Calculated properties

Ca4F4STe (Cmmm) by PET-MAD-S 1.6 (machine-learned potential) → mean atomic volume 18 Å³ per atom
GeSiCSn (I212121), As substituting for Sn, 1 in 8 by HSE06 → theoretical largest gap near EF 0.466 eV, theoretical energy of the lowest unoccupied state relative to the highest occupied state 0.000 eV
intermetallic TiTaW2 (P4mm), neutral titanium vacancy defect, 32-atom cell, from the pure elements by r2SCAN+SOC (remark: doubtful: it includes the strain energy of another functional's geometry) → energy of formation 3.6 eV
tantalum nickel silicide (TaNiSi) (R-3m) by PBEsol → D(E) averaged from about 0.2 eV below to about 0.2 eV above EF 0.548 states/eV per atom
Y2ZnSn (P-1), As substituting for Sn, 1 in 8 by HSE06 → D(E) averaged from about 0.4 eV below to about 0.4 eV above EF 0.658 states/eV per atom
K2WO3S (C2/m), neutral W vacancy, 28-atom cell, from the pure elements by r²SCAN → energy of formation 4.3 eV
Se5TeZn6 (C2) by SevenNet-l3i5 (machine-learned potential) → bulk modulus B 61 GPa
Mn3Al10 (P63/mmc), Fe substituting for Mn, 1 in 6 by HSE06 (remark: doubtful: it includes the strain energy of another functional's geometry) → substitution energy -0.6 eV